Computed values

vdW-DF-cx predicts that TlInZnSiTe₄ (space group I222, no. 23) (remark: doubtful: the cell and its end members may not have kept one structure) has a mixing energy relative to Tl₂ZnSiTe₄ and In₂ZnSiTe₄ in the I4̄2m structure of 1.422 meV per atom.